Simulation summary

A vacancy of O in hexagonal La2O3 (space group P-3m1) (charge -2, spin 1, on the O site with 4 La at a mean 2.39 Å, about C3v symmetry, nucleus: La with 6 O at 2.42 to 2.81 Å, with the most spin) was studied in PBEsol on HSE06 geometries (remark: hardly checked against measurements for such a metal; the orbital term is left out, and may be large; the isotropic part lacks core polarization), where its ¹³⁹La isotropic hyperfine coupling constant equals 191 MHz and its anisotropic ¹³⁹La hyperfine coupling constant b (A∥ = a + 2b) equals 4.05 MHz.